With DD-r2SCAN, we obtain for Ru on Al's site in α-Al2O3 in R-3c (net spin 3 μB at charge +2 and 2 μB at charge +1) (remark: such values missed their lab check) a Franck–Condon energy EFC in final charge state +2, from the ground-state geometry of initial charge state +1 of 1.06 eV, a dimensionless Huang–Rhys coupling constant S for the defect relaxing in charge state +2 from its charge +1 geometry of 12, an effective harmonic phonon energy of the q = +2 potential energy curve in the +2/+1 configuration coordinate diagram of 79 meV, a Franck–Condon energy EFC in final charge state +1, from the ground-state geometry of initial charge state +2 of 1.09 eV, a dimensionless Huang–Rhys coupling constant S for the defect relaxing in charge state +1 from its charge +2 geometry of 12 and an effective harmonic phonon energy of the q = +1 potential energy curve in the +2/+1 configuration coordinate diagram of 80 meV.

Calculations on the gas-phase reaction Ni(Me-amd)2 + H2O → Ni(OH)(Me-amd) + HMe-amd (Me-amd: N,N'-dimethylacetamidinato) with ωB97M-V//PBE0-D3(BJ) (remark: not checked against measurements; unsure, as CCSD(T) disagrees) yield an enthalpy of reaction at 298 K of 62.2 kJ mol⁻¹, a Gibbs free energy change of the reaction at 298 K and 1 bar of 44 kJ mol⁻¹, a Gibbs free energy change of the reaction at 500 K and 1 bar of 27 kJ mol⁻¹ and a Gibbs free energy change of the reaction at 700 K and 1 bar of 10 kJ mol⁻¹.

Calculations on zinc blende Ga₀.₇₅Sc₀.₂₅N doped with 33.3% Al on the cation sites (stress-free, one quasi-random Ga20Al16Sc12N48 cell) with r2SCAN+rVV10 yield an effective coordination of N atoms of 3.9 and an average length of bonds to N of 1.958 angstrom.

Calculations on oxygen vacancy in amorphous In–Ga–Zn–O (In:Ga:Zn = 1:2:1) (171-atom sample no. 5) with HISS (remark: a learned potential made the glass; not checked against measurements; corrected for the glass's own relaxation) yield a macroscopic migration barrier, highest saddle on the easiest long-range path minus deepest-site energy, q = +2 of 1.81 eV.

Calculations on the fcc Cu(111) / 1 atomic plane of hcp Ru(0001) / fcc Cu(111) junction (listed from the bottom up, matched at 13:12:13 surface cells, strained by up to 1.8%, each crystal's close-packed rows turned from the last one's by 16° then 16°, the two leads aligned) with RPBE (remark: the same calculation in r2SCAN missed its lab check; an idealized interface; a layer is distorted or partly rebuilt; a lower structure may exist) yield a work of adhesion Wad at the Ru/upper Cu interface of 2.86 J m-2.

Calculations on an O atom (bonded to 1 In and 2 Ga; 3.12 Å from the defect) at an O vacancy holding one H (charge +1; as H on metal; the missing O was bonded to 2 In and 2 Zn; nearest metals In at 2.0 Å, Zn at 2.2 Å, In at 2.2 Å, Zn at 2.3 Å and Ga at 3.4 Å) in reduced-density amorphous InGaZnO₄ (ρ = 5.24 g cm⁻³) with LAK on r2SCAN geometries (remark: such values missed their lab check; a learned potential made the glass) yield a ¹⁷O quadrupolar coupling constant C_Q of 4.52 MHz.

With hybrid DFT (HSE06), we obtain for O_i near the a-HfO₂/a-InGaZnO₄ interface (1.4 Å into the amorphous InGaZnO4 from interface 1, bonded to 1 O at charge +2, bonded to 1 Ga + 3 Zn at charge -2) (remark: one site in one model; this method missed its lab check) an a_iso (17O, atom with the most spin, q = +1) of -49.1 MHz.

Calculations on the reaction HCl* → Cl* + H* on Si-terminated TiSi(210) (axes b < c < a) with harmonic transition-state theory on rev-vdW-DF2 (remark: this method missed its lab check on barriers; the saddle is mainly another motion than the bond's breaking) yield a log10 of the forward rate constant in s⁻¹ at 200 °C of 12.8, a log10 of the forward rate constant in s⁻¹ at 300 °C of 12.8, a log10 of the forward rate constant in s⁻¹ at 400 °C of 12.8, a log10 of the reverse rate coefficient in s⁻¹ per surface site at 300 °C, for unit coverages of the reacting species of 2.6 and a log10 γ at 300 °C, γ = reaction probability per gas-surface collision of 0.0.

Calculations on the SBr⁺ + Br dissociation pathway of isolated SBr₂⁺ with ωB97M-V//ωB97X-D3(BJ) (remark: not checked against measurements) yield a ΔE_diss(0 K) of 2.23 eV.

With r2SCAN with HSE06 band edges, we obtain for Ta on Al's site in YAG (Y3Al5O12) in Ia-3d (on the 16a site with 6 O neighbours at a mean 1.92 Å) (remark: such peaks were too low in GaN) a PL peak position for radiative hole capture by the +1 charge state of 3.47 eV.

Calculations on the reaction Ru(PhEt)(Et-chd) → Ru(PhEt)* + Et-chd (Ru(PhEt)(Et-chd) = (1-ethyl-1,4-cyclohexadiene)(ethylbenzene)ruthenium) at a full inhibitor layer of acetic acid (bound by AcOH + OH* → C2H3O2* + H2O; 3.4 per nm²) on amorphous SiO₂ film surface with an areal OH density of 4.1/nm² (1.45 nm² cell) with optB88-vdW//r2SCAN+rVV10 (remark: not checked against measurements; from a constrained structure, not a true saddle; one patch of a glass that a learned potential made; the constraint may raise the top; the slab has a lower form; the true top may be higher) yield a TS energy relative to separated reactants of 2.00 eV, a barrier height measured from the adsorbed state of 3.07 eV and a shift of the transition-state energy by the inhibitor, inhibited less uninhibited surface, each at its best site of 2.02 eV.

With transition-state theory on PBEsol with r2SCAN+rVV10's prefactor, we obtain for an isolated F adatom on Cu(111) (remark: the same calculation in r2SCAN+rVV10 missed its lab check on barriers; only a scale, as the barrier is under 3 kT) a hopping rate per path in the easiest direction at 250 °C of 4.1e+11 s⁻¹ and a hopping rate per path in the easiest direction at 400 °C of 6.6e+11 s⁻¹.